PBEsol on r2SCAN geometries gives Zn-for-Mo substitution in amorphous Mo2C (site-averaged) (remark: not checked against measurements; a learned potential made the glass; some hops end in hardly any well; only 2 sites gave a value; sites were chosen for an easy hop of the host's atom) an E_m into a neighbouring V_Mo of 0.30 eV and a difference in vacancy-mediated diffusion activation energy from Mo self-diffusion, taken as barrier difference less vacancy binding energy of -1.23 eV.

RPBE on r2SCAN geometries predicts that Pt-for-Mo substitution in amorphous Mo2C (site-averaged) (remark: not checked against measurements; a learned potential made the glass; sites were chosen for an easy hop of the host's atom) has an E_m into a neighbouring V_Mo of 0.69 eV.